Compound & Theory & Result \\
\hline
CdS(10-10) [P63mc] covered by Gd2BiO2(101) [I4/mmm] & r2SCAN+rVV10 & minimum atom–atom distance between film and substrate 2.27 Å; interface dipole (ID) -2.56 eV \\
β-AlGaO3/β-AlGa0.75In0.25O3 heterostructure grown on β-Al0.5Ga1.5O3(010) & a dielectric-dependent hybrid+SOC & conduction band lineup (β-AlGa0.75In0.25O3 measured from β-AlGaO3) -0.490 eV; calculated band gap of β-AlGaO3 6.261 eV; calculated band gap of β-AlGa0.75In0.25O3 5.827 eV \\